Calculated properties

Q: What does r²SCAN give for In₉Ni₁₃ (C2/m)?
A: The n(Ni 3d) per atom summed over filled states is 8.9, the Ni 3d-band center vs. E_F (occupied states) is -1.61 eV, the n(In 5s) per atom summed over filled states is 1.2, the In 5s-band center vs. E_F (occupied states) is -6.20 eV, the n(In 5p) per atom summed over filled states is 2.3 and the In 5p-band center vs. E_F (occupied states) is -3.71 eV.

Q: What does r2SCAN+rVV10 give for CaP₆Sr₈ (R3̄)?
A: The n(P 3p) per atom summed over filled states is 4.9 and the occupied P 3p band centre relative to the VBM is -1.42 eV.

Task: estimate the r²SCAN result for CeAuCd (P-62m).
Answer: n(Cd 4d) per atom summed over filled states 9.9 and Cd 4d-band center vs. E_F (occupied states) -9.00 eV

Q: What does r²SCAN give for Ga₃La₂Ni (Cm)?
A: The n(Ga 4s) per atom summed over filled states is 1.1, the Ga 4s-band center vs. E_F (occupied states) is -6.20 eV, the n(Ga 4p) per atom summed over filled states is 2.1 and the Ga 4p-band center vs. E_F (occupied states) is -2.23 eV.

Task: estimate the r²SCAN result for Ag₂Pd₃Zn (Cmmm).
Answer: n(Pd 4d) per atom summed over filled states 9.6, Pd 4d-band center vs. E_F (occupied states) -2.37 eV, n(Ag 4d) per atom summed over filled states 9.8, Ag 4d-band center vs. E_F (occupied states) -4.30 eV, n(Zn 3d) per atom summed over filled states 10 and Zn 3d-band center vs. E_F (occupied states) -7.03 eV

Q: What does r²SCAN give for Ag₂Mg₂Zn₁₅ (R3̄m)?
A: The n(Ag 4d) per atom summed over filled states is 9.9, the Ag 4d-band center vs. E_F (occupied states) is -5.46 eV, the n(Zn 3d) per atom summed over filled states is 10 and the Zn 3d-band center vs. E_F (occupied states) is -8.01 eV.

Q: What does r²SCAN give for Zr2O (Pnnm)?
A: The n(Zr 4d) per atom summed over filled states is 2.8, the Zr 4d-band center vs. E_F (occupied states) is -2.05 eV, the n(O 2p) per atom summed over filled states is 4.8 and the O 2p-band center vs. E_F (occupied states) is -6.96 eV.

Q: What does r²SCAN give for AuIn₃La₃Pt₂ (P6̄2m)?
A: The n(Au 5d) per atom summed over filled states is 9.5, the Au 5d-band center vs. E_F (occupied states) is -5.04 eV, the n(In 5s) per atom summed over filled states is 1.2, the In 5s-band center vs. E_F (occupied states) is -5.51 eV, the n(In 5p) per atom summed over filled states is 2.1 and the In 5p-band center vs. E_F (occupied states) is -2.34 eV.

Q: What does r2SCAN+rVV10 give for ordered CdTe₀.₇₅S₀.₂₅ (Pmm2)?
A: The n(S 3p) per atom summed over filled states is 5.2 and the occupied S 3p band centre relative to the VBM is -2.79 eV.

Q: What does r²SCAN give for LaNiSb₂ (I4/mmm)?
A: The n(Sb 5s) per atom summed over filled states is 1.6, the Sb 5s-band center vs. E_F (occupied states) is -9.51 eV, the n(Sb 5p) per atom summed over filled states is 3.5 and the Sb 5p-band center vs. E_F (occupied states) is -2.95 eV.

Task: estimate the r2SCAN+rVV10 result for BBa₂S₆ (P2₁/c).
Answer: n(Ba 5p) per atom summed over filled states 6.0, occupied Ba 5p band centre relative to the VBM -12.20 eV, n(B 2p) per atom summed over filled states 2.4, n(S 3p) per atom summed over filled states 4.6 and occupied S 3p band centre relative to the VBM -2.64 eV

Task: estimate the r²SCAN result for As₂Ru₂Sr (I4/mmm).
Answer: n(Ru 4d) per atom summed over filled states 7.5, Ru 4d-band center vs. E_F (occupied states) -2.49 eV, n(As 4s) per atom summed over filled states 1.6, As 4s-band center vs. E_F (occupied states) -11.91 eV, n(As 4p) per atom summed over filled states 3.6 and As 4p-band center vs. E_F (occupied states) -4.26 eV

Q: What does r²SCAN give for CuGaPdPt (F4̄3m)?
A: The n(Ga 4s) per atom summed over filled states is 1.2, the Ga 4s-band center vs. E_F (occupied states) is -7.69 eV, the n(Ga 4p) per atom summed over filled states is 2.3 and the Ga 4p-band center vs. E_F (occupied states) is -4.51 eV.

Task: estimate the r²SCAN result for MoNb₆Ti (Cmmm).
Answer: n(Ti 3d) per atom summed over filled states 2.7, Ti 3d-band center vs. E_F (occupied states) -1.30 eV, n(Nb 4d) per atom summed over filled states 4.3, Nb 4d-band center vs. E_F (occupied states) -1.74 eV, n(Mo 4d) per atom summed over filled states 5.3 and Mo 4d-band center vs. E_F (occupied states) -1.88 eV

Q: What does r²SCAN give for Ag₃O₁₂Rh₄Sr (Im3̄)?
A: The n(Ag 4d) per atom summed over filled states is 9.2, the Ag 4d-band center vs. E_F (occupied states) is -4.63 eV, the n(Rh 4d) per atom summed over filled states is 7.1, the Rh 4d-band center vs. E_F (occupied states) is -3.21 eV, the n(O 2p) per atom summed over filled states is 4.9 and the O 2p-band center vs. E_F (occupied states) is -4.26 eV.

Task: estimate the r2SCAN+rVV10 result for CaLi₂Te₄U (P2/m).
Answer: n(U 6d) per atom summed over filled states 2.5, n(U 5f) per atom summed over filled states 2.9, U 5f-band center vs. E_F (occupied states) -1.11 eV, n(Te 5s) per atom summed over filled states 1.7, Te 5s-band center vs. E_F (occupied states) -10.79 eV and n(Te 5p) per atom summed over filled states 4.8

Q: What does r²SCAN give for TiMnRuSb (F-43m)?
A: The n(Ti 3d) per atom summed over filled states is 2.9, the occupied Ti 3d band centre relative to the VBM is -2.64 eV, the n(Mn 3d) per atom summed over filled states is 6.2, the occupied Mn 3d band centre relative to the VBM is -1.53 eV, the n(Ru 4d) per atom summed over filled states is 7.6 and the occupied Ru 4d band centre relative to the VBM is -3.19 eV.

Task: estimate the r²SCAN result for BiO₆SbZr (P3̄1c).
Answer: n(Bi 6s) per atom summed over filled states 1.8, occupied Bi 6s band centre relative to the VBM -8.46 eV, n(Bi 6p) per atom summed over filled states 1.2, occupied Bi 6p band centre relative to the VBM -4.23 eV, n(Zr 4d) per atom summed over filled states 1.7 and occupied Zr 4d band centre relative to the VBM -3.75 eV

Task: estimate the r2SCAN+rVV10 result for C₁₄H₁₀N₆O₄Zn (Cc).
Answer: n(Zn 3d) per atom summed over filled states 10, occupied Zn 3d band centre relative to the VBM -3.97 eV, n(C 2p) per atom summed over filled states 2.7, occupied C 2p band centre relative to the VBM -4.63 eV, n(O 2p) per atom summed over filled states 4.7 and occupied O 2p band centre relative to the VBM -3.47 eV

Task: estimate the r²SCAN result for GaRhSn₃ (C2/m).
Answer: n(Sn 5s) per atom summed over filled states 1.5, Sn 5s-band center vs. E_F (occupied states) -6.89 eV, n(Sn 5p) per atom summed over filled states 2.4 and Sn 5p-band center vs. E_F (occupied states) -3.31 eV

Q: What does r²SCAN give for Ba5B4O10F2 (C2/c)?
A: The n(Ba 5p) per atom summed over filled states is 5.9, the occupied Ba 5p band centre relative to the VBM is -10.55 eV, the n(B 2p) per atom summed over filled states is 1.1, the occupied B 2p band centre relative to the VBM is -4.23 eV, the n(O 2p) per atom summed over filled states is 5.1 and the occupied O 2p band centre relative to the VBM is -2.40 eV.

Task: estimate the r2SCAN+rVV10 result for BN (Fmm2).
Answer: n(B 2p) per atom summed over filled states 1.3, occupied B 2p band centre relative to the VBM -4.50 eV, n(N 2p) per atom summed over filled states 4.2 and occupied N 2p band centre relative to the VBM -4.46 eV

Q: What does r²SCAN give for Fr2AgGa3F12 (R-3m)?
A: The n(F 2p) per atom summed over filled states is 5.6 and the occupied F 2p band centre relative to the VBM is -4.13 eV.

Q: What does r2SCAN+rVV10 give for CoCsHoSe₃ (Cmcm)?
A: The n(Cs 5p) per atom summed over filled states is 6.0, the occupied Cs 5p band centre relative to the VBM is -8.23 eV, the n(Ho 5d) per atom summed over filled states is 1.9, the n(Co 3d) per atom summed over filled states is 7.4, the occupied Co 3d band centre relative to the VBM is -2.48 eV and the n(Se 4p) per atom summed over filled states is 4.8.

Task: estimate the r²SCAN result for InIrO₄ (I4₁md).
Answer: n(In 5s) per atom summed over filled states 0.5, In 5s-band center vs. E_F (occupied states) -5.81 eV, n(In 5p) per atom summed over filled states 0.6, In 5p-band center vs. E_F (occupied states) -4.57 eV, n(Ir 5d) per atom summed over filled states 6.4 and Ir 5d-band center vs. E_F (occupied states) -4.13 eV

Task: estimate the r²SCAN result for Ba₂Ga₆IrPd (R3̄m).
Answer: n(Ba 5p) per atom summed over filled states 5.9, Ba 5p-band center vs. E_F (occupied states) -13.97 eV, n(Ir 5d) per atom summed over filled states 8.1, Ir 5d-band center vs. E_F (occupied states) -3.14 eV, n(Pd 4d) per atom summed over filled states 9.3 and Pd 4d-band center vs. E_F (occupied states) -3.65 eV

Q: What does r2SCAN+U give for CaLa₃Mn₄O₁₀ (Pc)?
A: The n(O 2p) per atom summed over filled states is 5.0 and the occupied O 2p band centre relative to the VBM is -3.96 eV.

Q: What does r²SCAN give for Ag2Zn9Ga (P4/mmm)?
A: The n(Ga 4p) per atom summed over filled states is 3.4 and the Ga 4p-band center vs. E_F (occupied states) is -4.15 eV.

Q: What does r2SCAN+rVV10 give for Bi₂I₂SSe (Pm)?
A: The n(Bi 6s) per atom summed over filled states is 2.0, the occupied Bi 6s band centre relative to the VBM is -9.97 eV, the n(Bi 6p) per atom summed over filled states is 2.3, the n(Se 4p) per atom summed over filled states is 4.5, the occupied Se 4p band centre relative to the VBM is -1.79 eV and the n(S 3p) per atom summed over filled states is 4.6.

Q: What does r2SCAN+rVV10 give for C₂H₆MnO₆P₂ (P1̄)?
A: The n(P 3p) per atom summed over filled states is 1.2, the occupied P 3p band centre relative to the VBM is -6.98 eV, the n(O 2p) per atom summed over filled states is 5.0 and the occupied O 2p band centre relative to the VBM is -5.00 eV.

Task: estimate the r²SCAN result for ilmenite CdO₃Sn.
Answer: n(Cd 4d) per atom summed over filled states 10, occupied Cd 4d band centre relative to the VBM -5.96 eV, n(Sn 5s) per atom summed over filled states 0.7, occupied Sn 5s band centre relative to the VBM -5.86 eV, n(Sn 5p) per atom summed over filled states 0.9 and occupied Sn 5p band centre relative to the VBM -3.20 eV

Q: What does r²SCAN give for TaNbO4 (C2/m)?
A: The n(Ta 5d) per atom summed over filled states is 2.4, the occupied Ta 5d band centre relative to the VBM is -7.12 eV, the n(Nb 4d) per atom summed over filled states is 3.1, the occupied Nb 4d band centre relative to the VBM is -3.83 eV, the n(O 2p) per atom summed over filled states is 4.9 and the occupied O 2p band centre relative to the VBM is -6.16 eV.